First-principles data

Within PBE+D3(BJ), W2Mo2SSe7 (Cm, No. 8) (-1.5% (100) biaxial strain) is found to have an a-axis length of 26.15 Å, a unit-cell edge length b of 3.212 Å, a c-axis lattice parameter of 5.563 Å, a density of 8.323 g/cm³, an average nearest-neighbor distance ⟨dNN⟩ of 2.489 Å and a shortest W nearest-neighbour distance of 2.401 Å.
A 2D sheet of NbReS4 was studied in DFT-r2SCAN, where its directional harmonic mean hole mass ⟨1/mh*⟩⁻¹ equals 2.067 m0.